crystal	space group	method	result
Al3NiRh2Zr3	No. 189	DFT-r2SCAN	modulus of the aluminum nuclear quadrupole coupling e²Qq/h 3.06 MHz; highest Al NQR frequency 0.863 MHz
HfInPt	No. 190	DFT-r2SCAN	modulus of the indium nuclear quadrupole coupling e²Qq/h 133 MHz; highest In NQR frequency 21.9 MHz
MgO10V4Zn	No. 38	r2SCAN+U	modulus of the zinc nuclear quadrupole coupling e²Qq/h 5.61 MHz; highest Zn NQR frequency 1.53 MHz
L11 CuNi	-	DFT-r2SCAN	modulus of the copper nuclear quadrupole coupling e²Qq/h 1.42 MHz; highest Cu NQR frequency 0.711 MHz
B4O12Sc3Sr	No. 155	DFT-r2SCAN	modulus of the scandium nuclear quadrupole coupling e²Qq/h 11.1 MHz; highest Sc NQR frequency 2.25 MHz
As2BaNi6	No. 123	DFT-r2SCAN	modulus of the arsenic nuclear quadrupole coupling e²Qq/h 19.9 MHz; highest As NQR frequency 9.94 MHz
Na2CoV2O4F6·2H2O	No. 14	r2SCAN+U	modulus of the cobalt nuclear quadrupole coupling e²Qq/h 89.3 MHz; highest Co NQR frequency 17.5 MHz; principal EFG component V_zz at the V site -6.43 ×10²¹ V/m²; electric field gradient asymmetry η at the vanadium nucleus 0.48; modulus of the vanadium nuclear quadrupole coupling e²Qq/h 8.08 MHz; highest V NQR frequency 1.69 MHz
F11I2Sb2	No. 5	r2SCAN+rVV10	modulus of the iodine nuclear quadrupole coupling e²Qq/h 1853 MHz; highest I NQR frequency 494 MHz
Br10K3ORe2	No. 97	r2SCAN+rVV10	modulus of the oxygen nuclear quadrupole coupling e²Qq/h 0.241 MHz; highest O NQR frequency 0.072 MHz
Al2CaEu2Ge4	No. 12	DFT-r2SCAN	modulus of the europium nuclear quadrupole coupling e²Qq/h 119 MHz; highest Eu NQR frequency 33.3 MHz; principal EFG component V_zz at the Al site 1.66 ×10²¹ V/m²; electric field gradient asymmetry η at the aluminum nucleus 0.60; modulus of the aluminum nuclear quadrupole coupling e²Qq/h 5.88 MHz; highest Al NQR frequency 1.66 MHz
MgPt3Si4Sr2	No. 115	DFT-r2SCAN	modulus of the magnesium nuclear quadrupole coupling e²Qq/h 1.29 MHz; highest Mg NQR frequency 0.387 MHz
TaTiW6	No. 123	DFT-r2SCAN	modulus of the tantalum nuclear quadrupole coupling e²Qq/h 85.1 MHz; highest Ta NQR frequency 18.2 MHz
LaNbRu2Ta	No. 119	DFT-r2SCAN	modulus of the tantalum nuclear quadrupole coupling e²Qq/h 2050 MHz; highest Ta NQR frequency 439 MHz; principal EFG component V_zz at the Nb site 10.5 ×10²¹ V/m²; electric field gradient asymmetry η at the niobium nucleus 0.00; modulus of the niobium nuclear quadrupole coupling e²Qq/h 81.3 MHz; highest Nb NQR frequency 13.5 MHz
La3Cr2AmV2O12	P2	r2SCAN+U	modulus of the vanadium nuclear quadrupole coupling e²Qq/h 8.59 MHz; highest V NQR frequency 1.72 MHz
CaO6TeZr	No. 163	DFT-r2SCAN	modulus of the oxygen nuclear quadrupole coupling e²Qq/h 6.17 MHz; highest O NQR frequency 1.83 MHz
MnS4V2	No. 12	DFT-r2SCAN	modulus of the vanadium nuclear quadrupole coupling e²Qq/h 3.52 MHz; highest V NQR frequency 0.735 MHz